DFT results

Ga6InN4Sb3 (Cm, No. 8); PET-OMat-S (machine-learned potential); lowest optical phonon at the zone centre (negative if imaginary): -34.18 cm⁻¹
CoFePd2 (P3m1, No. 156); EAM (force field); lowest optical phonon at the zone centre (negative if imaginary): 68.82 cm⁻¹
C18H10Cl2 (P-1, No. 2); r²SCAN+D3(BJ); lowest optical phonon at the zone centre (negative if imaginary): 25.05 cm⁻¹
Al2B6Cd (P6/mmm, No. 191); PET-OMAD-S (machine-learned potential); lowest optical phonon at the zone centre (negative if imaginary): 178.5 cm⁻¹